DFT results

r2SCAN meta-GGA predicts that the (10-11) surface of Li2MoO4 (space group R-3) (ending in O (out of LiO) over Li, Li, O, Mo, O, O and O, from the bulk band edges) has an ionization potential of 7.98 eV.
r2SCAN meta-GGA predicts that a B2AsP(101) slab (space group I-42d) (terminated by a half-occupied layer of B, with As beneath, from the bulk band edges) has an ionization potential of 5.19 eV.
r2SCAN+rVV10 predicts that the (10-1) surface of Ba2LaInSe4 (space group P2/m) (ending in half a plane of BaIn over Se, from the bulk band edges) has an ionization potential of 3.46 eV.
r2SCAN meta-GGA gives a RuGaSbO6(100) slab (space group P42nm) (terminated by 3 O, with GaRuSb beneath, from the bulk band edges) an ionization potential of 6.99 eV.
r2SCAN+rVV10 predicts that the (001) surface of Sn(SCN)F (space group Pnma) (ending in S over SnC, from the bulk band edges) has an ionization potential of 5.90 eV.
r2SCAN meta-GGA gives a Sr3Ge2B6O16(010) slab (space group P-1) (Sr-terminated, with O beneath, from the bulk band edges) an ionization potential of 5.93 eV.
r2SCAN meta-GGA gives a SnZn2SiAs4(001) slab (space group I-4) (terminated by a half-occupied layer of ZnSn, with 2 As beneath, from the bulk band edges) an ionization potential of 4.52 eV.
r2SCAN meta-GGA predicts that the (001) surface of Ag2CdZn3Ga2S8 (space group P1) (ending in S over 2 Zn, from the bulk band edges) has an ionization potential of 6.32 eV.